First-principles data

| formula | space group | method | result |
|---|---|---|---|
| hexagonal RuYP | P-62m | r²SCAN | EFG tensor eigenvalue Vzz for Y 1.73 ×10²¹ V/m²; asymmetry parameter of the electric field gradient at Y 0.41; EFG tensor eigenvalue Vzz for Ru 0.56 ×10²¹ V/m²; asymmetry parameter of the electric field gradient at Ru 0.56; magnitude of the Ru quadrupole coupling constant 6.23 MHz; highest nuclear quadrupole resonance frequency of ruthenium 1.77 MHz |
| tetragonal CuRbCl2F | I4/mcm | r²SCAN+U | net magnetic moment μ 0.00 μB/atom |
| rhombohedral PdY3O6 | R-3 | r²SCAN | shear modulus 53.2 GPa; E-modulus 142 GPa; Poisson's ratio 0.34; mass density 5.50 g/cm3; bulk modulus B 148 GPa; elastic anisotropy index Aᵁ 0.17 |
| hexagonal Sn2Pd4CaBa | P-6m2 | r²SCAN | B0 54 GPa |
| hexagonal Al3RuLa3Ge2 | P-62m | r²SCAN | bare conduction-electron plasma energy Ep 2.48 eV; minimum Drude plasma frequency over polarization directions 2.31 eV; energy of the lowest plasmon mode 13.85 eV; solar energy absorption of an opaque layer 50 %; fraction of daylight transmitted by a 10-nm-thick film 19 %; width of the photon-energy range with hyperbolic dispersion 0.00 eV |
| orthorhombic SnInCu2 | Pmm2 | r²SCAN | average volume per atom 18.6 Å³ per atom |
| tetragonal MgY2LaO | P4/mmm | r²SCAN | EFG tensor eigenvalue Vzz for La -5.84 ×10²¹ V/m²; asymmetry parameter of the electric field gradient at La 0.00; magnitude of the La quadrupole coupling constant 29.1 MHz; highest nuclear quadrupole resonance frequency of lanthanum 6.24 MHz; EFG tensor eigenvalue Vzz for Y -4.98 ×10²¹ V/m²; asymmetry parameter of the electric field gradient at Y 0.61 |
| monoclinic AlIn2Au8 | C2/m | r²SCAN | EFG tensor eigenvalue Vzz for In -7.21 ×10²¹ V/m²; asymmetry parameter of the electric field gradient at In 0.91; magnitude of the In quadrupole coupling constant 135 MHz; highest nuclear quadrupole resonance frequency of indium 20.9 MHz; EFG tensor eigenvalue Vzz for Al -0.78 ×10²¹ V/m²; asymmetry parameter of the electric field gradient at Al 0.95 |
| orthorhombic MnYB4 | Pbam | r²SCAN | 11 component of the elastic stiffness tensor in Voigt notation 507 GPa; 12 component of the elastic stiffness tensor in Voigt notation 63.7 GPa; 13 component of the elastic stiffness tensor in Voigt notation 70.4 GPa; 22 component of the elastic stiffness tensor in Voigt notation 499 GPa; 23 component of the elastic stiffness tensor in Voigt notation 67.3 GPa; 33 component of the elastic stiffness tensor in Voigt notation 342 GPa |
| monoclinic Cd2SrCs2S4 | C2/m | r²SCAN+rVV10 shifted to the HSE06 gap | 589 nm refractive index for polarization 8° off the c-axis 2.14; real part of the refractive index for E ∥ b at 589 nm 2.19; refractive index (589 nm, nearly ⊥ bc plane) 2.21 |
| tetragonal Sn4CuIr3La2 | P-4m2 | r²SCAN | plasma frequency 3.82 eV; root-mean-square Fermi velocity 4.64 ×10⁵ m/s; figure of merit ρ0λ 16.7 ×10⁻¹⁶ Ω m²; ħω_p,min 2.04 eV; Drude plasma energy (maximum over directions) 4.45 eV; ρ0λ along the best axis 12.3 ×10⁻¹⁶ Ω m² |
| orthorhombic AlY2Ge2 | Immm | r²SCAN | 11 component of the elastic stiffness tensor in Voigt notation 161 GPa; 12 component of the elastic stiffness tensor in Voigt notation 52.0 GPa; 13 component of the elastic stiffness tensor in Voigt notation 50.0 GPa; 22 component of the elastic stiffness tensor in Voigt notation 126 GPa; 23 component of the elastic stiffness tensor in Voigt notation 50.4 GPa; 33 component of the elastic stiffness tensor in Voigt notation 179 GPa |
| hexagonal Sn2InPt2 | P63/mmc | r²SCAN | width of the photon-energy range with hyperbolic dispersion 0.00 eV; interband ε2 averaged over 800–2500 nm 33 |
| triclinic C16H16NO2Ru | P-1 | r²SCAN+rVV10 shifted to the HSE06 gap | static index of refraction (electronic only) 1.87; ε_inf 3.50; RI at 589 nm 1.93; long-wavelength refractive-index anisotropy 0.135; birefringence Δn at 589 nm 0.172; Abbe coefficient 19 |
| orthorhombic SrSbF5 | Pbcm | r²SCAN | electron DOS effective mass 0.75 m0; effective density of states for electrons at T = 300 K 1.6e+19 cm⁻³; E_CB2 − E_CB1 0.05 eV; hole mass 3.7 m0; hole density-of-states effective mass 3.8 m0; Nv at 300 K 1.9e+20 cm⁻³ |
| HgBeS2 | I-42d | r²SCAN | Hg 5d orbital occupancy per atom 10; DOS-weighted average of E − E_VBM over occupied Hg 5d states -6.26 eV; S 3p orbital occupancy per atom 4.7; DOS-weighted average of E − E_VBM over occupied S 3p states -2.62 eV |